crystalline Si3Ge (P-4m2) with 7.5×10²⁰ cm⁻³ of Ga impurities at 6.25% Ge-site occupancy, ordered alloy at its undoped r2SCAN lattice constants, regularly spaced neutral dopants with local -42m symmetry
functional: r2SCAN
remark: not checked against measurements
mean NN distance d_NN of Ga: 2.383 Å
displacement Δr of Ga relative to the host lattice site: 0.00 Å
⟨d_NN⟩ of the replaced atom in the pure host: 2.396 Å

Ga-doped Ge (Fd-3m, 8.1×10²⁰ cm⁻³, 1.85 at.% substitutional Ga), neutral dopants in a periodic supercell, lattice constants fixed at the undoped r2SCAN values, -43m site symmetry
functional: r2SCAN
remark: not checked against measurements
mean NN distance d_NN of Ga: 2.428 Å
displacement Δr of Ga relative to the host lattice site: 0.00 Å
⟨d_NN⟩ of the replaced atom in the pure host: 2.458 Å